Simulation summary

compound & space group & case & method & remark & result \\
\hline
polar orthorhombic (Pca21) Hf0.5Zr0.5O2 with Al on 3.12% of the cation sites, Sc on 3.12% of the cation sites and compensating vacancies on 1.56% of the O sites & - & stress-free, one quasi-random Hf15Zr15AlScO63 cell, single domain, axis 1 the long one and 3 along the polarization as counted from fluorite & DFT (PBEsol) & not checked against measurements & piezoelectric tensor component d33 -2.1 pm/V; piezoelectric tensor component d31 -3.3 pm/V; piezoelectric tensor component d32 -2.3 pm/V; piezoelectric tensor component d15 -2.9 pm/V; piezoelectric tensor component d24 9.7 pm/V; effective piezoelectric coefficient d33,f of a clamped film along c -3.76 pm/V \\
germanium (space group Fd-3m) substitutionally doped with tin to 3.4×10²⁰ atoms/cm³ (0.781 atomic percent) & - & periodically repeated neutral dopants, lattice constants fixed at the undoped r2SCAN values, no SOC, L-point conduction band edge & TASK on r²SCAN geometries & not checked against measurements; the band edge that is followed isn't the host's outermost in this method & calculated undoped band-gap energy Eg0 0.785 eV \\
reaction Rh(acac)(CO)2* → Rh(CO)2* + acac* on Rh(111) precovered with 10.2 Si per nm² & - & 1.57 nm² cell, acac: acetylacetonate & harmonic transition-state theory on r²SCAN+rVV10//rev-vdW-DF2 & the same calculation in rev-vdW-DF2 missed its lab check on clean surfaces' barriers; the slab's lower magnetic state isn't used; may be too fast, as any rise to the separated fragments isn't counted & log10 k_fwd (s⁻¹) at 200 °C 9.5; log10 k_fwd (s⁻¹) at 300 °C 10.2; log10 k_fwd (s⁻¹) at 400 °C 10.7; log10 of the reaction probability per incident gas molecule at 300 °C 0.0 \\
H substituting for O in a Ti3AlC(001)/monoclinic HfO2(001)/Ti3AlC(001) stack & - & d = 1.6 Å from the electrode's outermost plane, interface 1, 2 Hf + 1 Ti coordination, 7.5×10¹³ cm^-2 & hybrid DFT (HSE06) & one site in one model; run without spin; not checked against measurements & defect formation energy at the electrode Fermi level, referenced to H2 and O2 molecules 4.52 eV \\
the gas-phase dissociation CHFBr → CHBr + F & - & - & ωB97M-V//ωB97X-D3(BJ) & not checked against measurements; a ground state's spin is unsure & dissociation energy at 0 K 4.82 eV \\
N-doped 2H-WSe2 (P63/mmc) with 2.08% of Se sites substituted (6.7×10²⁰ cm⁻³) & - & layered bulk, neutral dopants in a periodic supercell, undoped r2SCAN+rVV10 lattice parameters, without SOC & TASK on r²SCAN+rVV10 geometries & not checked against measurements; its carriers are neither clearly free nor bound & spin magnetic moment per dopant atom 0.48 μ_B; local spin moment m_N 0.08 μ_B; local magnetic moment on the neighbors of N 0.04 μ_B \\
monoclinic hafnium zirconate & Pc & carbon–nitrogen complex (C_O–N_O), polar orthorhombic phase, Hf and Zr in alternate (001) planes, charge +1, on the O site with 2 Hf at 2.12 to 2.24 Å and 2 Zr at 2.15 to 2.26 Å and the O site with 2 Hf at 2.13 to 2.25 Å and 2 Zr at 2.13 to 2.26 Å, atom: C with 1 N at 1.32 Å, 2 Zr at 2.20 to 2.23 Å and 2 Hf at 2.52 to 2.88 Å, part of the defect & HSE06 ΔSCF on r²SCAN geometries & such values missed their lab check & C 1s core-level shift with respect to C_O in the -2 charge state 4.91 eV \\
C40 moly disilicide & - & chlorine substitutional on silicon & r²SCAN with HSE06 band edges & a further charge may be stable; this method missed its lab check & highest stable defect charge state 0.00 e \\
elementary step SiHN(C(CH3)(NCH3))(CH3)* → SiN(C(CH3)(NCH3))(CH3)* + H* on CoSi(100) with mixed Co/Si termination & - & - & r²SCAN+rVV10//rev-vdW-DF2 & the same calculation in rev-vdW-DF2 missed its lab check; the slab's lower magnetic state isn't used; the top lies below the separated reactants or products & activation energy (Ea) relative to the adsorbed reactant state 0.25 eV \\
bare (0001)-oriented ruthenium surface & - & O atom (in CO; bonded to C; one of 2 alike) of reacted Cr(CO)6 (split into C4CrO4 (on Ru) and 2 × CO (on Ru)), adsorbed at a surface density of 0.99 × 10¹⁴ per cm² & r²SCAN ΔSCF on r²SCAN+rVV10 geometries & not checked against measurements; other products may be lower & O 1s binding energy plus the adsorbate-free surface's work function minus the 1s binding energy of O bonded to C in gaseous Cr(CO)6 -4.61 eV; O 1s XPS shift due to initial-state effects, relative to C-bound O in Cr(CO)6 vapor, after adding the work function of the surface without adsorbate -1.29 eV; O 1s BE shift due to final-state effects, referenced to O bound to C in Cr(CO)6 vapor (WF of the adsorbate-free surface added to the BE) -3.32 eV \\
gas-phase reaction AlMeCl2(NH3) → AlMeCl2 + NH3 & - & - & PBE0-D3(BJ) & - & interatomic distance from aluminum to the nitrogen atom of the leaving ligand in the reactant 2.021 angstrom; total Wiberg-Mayer bond order to the leaving ligand 0.40; relaxed force constant of the bond that breaks 128 N/m; Bader charge of the leaving ligand in the reactant 0.03 e; vertical electronic dissociation energy (unrelaxed fragments) 169 kJ mol⁻¹ \\
amorphous Ga-Zn-O with Ga:Zn = 1:2 & - & O atom (bonded to 1 Ga and 3 Zn; 3.24 Å from the defect) at an O vacancy holding one H (charge -1; as H on metal; the missing O was bonded to 2 Ga and 2 Zn; nearest metals Ga at 1.8 Å, Zn at 2.6 Å, Zn at 2.8 Å, Zn at 3.3 Å and Zn at 3.4 Å) & HSE06 on r²SCAN geometries & such values missed their lab check; a learned potential made the glass; metals trap two of the electrons, and in HSE06 such forms are almost never as stable as charge +1; includes a lasting rearrangement of the glass; the sign means little, as η is near 1 & NQCC C_Q for ¹⁷O 2.58 MHz \\
amorphous InGaZnO_x (In/Ga/Zn molar ratio 1/3/2) & - & O atom (neighbours Ga at 1.82 Å (which has 4 O), Ga at 1.87 Å (4 O), In at 2.15 Å (5 O)), quenched structure 7, no defects & HSE06 ΔSCF on r²SCAN geometries & not checked against measurements; a learned potential made the glass & O 1s XPS binding energy shift vs. the mean over O atoms in the defect-free film 0.14 eV \\
chd adsorbed on Si-terminated Mo3Si(110) & - & chd: 1,3-cyclohexadiene & detailed balance with unit sticking on rev-vdW-DF2 & this method missed its lab check on binding energies & log₁₀ of the desorption rate coefficient in s⁻¹ at 200 °C 3.6; log₁₀ of the desorption rate coefficient in s⁻¹ at 300 °C 6.2; log₁₀ of the desorption rate coefficient in s⁻¹ at 400 °C 8.0 \\
Mo (110), bare & - & inhibitor layer of 1,3-dimethylimidazol-2-ylidene (bound by IMe → C5H7N2* + ½ H2), simulation cell cross-section 1.54 nm² & optB88-vdW//r²SCAN+rVV10 & r2SCAN+rVV10 missed its lab check on layers' densities and losses & reaction energy per added molecule from 0 to 0.7 per nm² -2.92 eV; reaction energy per added molecule from 0.7 to 1.3 per nm² -2.69 eV; reaction energy per added molecule from 1.3 to 2 per nm² -2.23 eV; reaction energy per added molecule from 2 to 2.6 per nm² -1.83 eV; reaction energy per added molecule from 2.6 to 3.3 per nm² -0.79 eV \\
native copper oxide modeled as Cu2O(100) with 5.6 bridging OH nm⁻² & - & reaction Mo(MeCp)(CO)2(NO) → Mo(MeCp)(CO)(NO)* + CO (Mo(MeCp)(CO)2(NO) = dicarbonyl(methylcyclopentadienyl)(nitrosyl)molybdenum), simulation cell cross-section 1.43 nm² & HSE06-D3(BJ)//r²SCAN+rVV10 & r2SCAN+rVV10 missed its lab check on barriers & surface reaction barrier starting from the adsorbed state 1.73 eV; transition-state energy relative to the separated reactants 0.70 eV \\
clean (-111)-oriented monoclinic ZrO2 surface & - & C atom (in C2H6N; bonded to 3 H and N; C-N 1.43 Å) of reacted Zr(NMe2)4 (split into C6H18N3Zr (on O and Zr) and C2H6N (on Zr)), adsorbed at a surface density of 0.75 × 10¹⁴ per cm² & PBEsol ΔSCF on r²SCAN+rVV10 geometries & its lab check passed, but had no case like this; other products may be lower & BE(C 1s) relative to E_vac of the surface prior to adsorption (single-line experimental calibration) 290.32 eV \\
free pair of neutral boron and chlorine atoms & - & lowest state identified, atoms colliding head-on, vs. initial relative kinetic energy & scalar-relativistic MP2 & not checked against measurements & closest-approach distance at 1 eV 1.236 angstrom; closest-approach distance at 3 eV 1.194 angstrom; closest-approach distance at 10 eV 1.093 angstrom; closest-approach distance at 30 eV 0.939 angstrom; closest-approach distance at 100 eV 0.704 angstrom; closest-approach distance at 300 eV 0.4697 angstrom \\
an isolated pair of neutral V and Se atoms & - & lowest electronic state found & scalar-relativistic r²SCAN & - & highest occupied molecular orbital (HOMO) energy at r = 2 Å -4.39 eV \\
wz-GaN:Ca,Si with 8.33% Ca and 8.33% Si as percentages of all cation sites & - & no applied stress, one SQS realization with cell contents Ga40Ca4Si4N48 & DFT (r2SCAN) & not checked against measurements & low-frequency dielectric constant for E ⊥ c, clamped cell 10.17; static relative permittivity εr along c at constant strain 11.10 \\
cubic cadmium(II) telluride & F-43m & coherent (111) twin boundary, rotation twin, 3% tensile strain normal to the plane, including the work done against that constant stress & HSE06 on r²SCAN geometries & not checked against measurements & fault energy per unit area 3.4 mJ/m² \\
clean silicon (001) 2×1 surface with one germanium atom just beneath the site & - & reaction SiH4(g) → SiH3* + H* (dissociative adsorption) at the two atoms of one dimer (bare Si and bare Si), periodic surface cell, 2.36 nm² & rev-vdW-DF2//r²SCAN+rVV10 & not checked against measurements & binding energy before reaction (negative if bound) -0.37 eV; reaction energy from separated reactants to product -2.04 eV \\
amorphous In-Ga-Zn oxide (In:Ga:Zn = 5:1:6) & - & Zn atom (bonded to 4 O; 3.81 Å from the defect) at an O vacancy holding one H (charge +1; as H on metal; the missing O was bonded to 2 In and 2 Zn; nearest metals Zn at 2.0 Å, In at 2.3 Å, Zn at 2.4 Å, In at 2.5 Å and Zn at 2.9 Å) & DFT (r2SCAN) & not checked against measurements; a learned potential made the glass; without the cell's charged background, about 0.2 eV higher per unit of positive charge; with the core hole its sign may differ & Zn 1s binding energy shift in the initial-state approximation, relative to the Zn mean in the pristine film 0.12 eV; Zn 1s BE shift (initial state only, same atom, defective minus pristine) 0.07 eV \\
surface reaction SiClF2* → SiClF* + F* on the Si-terminated IrSi(011) surface (axes b < a < c) & - & - & harmonic transition-state theory on rev-vdW-DF2 & this method missed its lab check on barriers & log10 k_fwd (s⁻¹) at 200 °C 9.6; log10 k_fwd (s⁻¹) at 300 °C 10.1; log10 k_fwd (s⁻¹) at 400 °C 10.5; log10 of the backward rate constant in site⁻¹ s⁻¹ at 300 °C and unit coverages 6.1 \\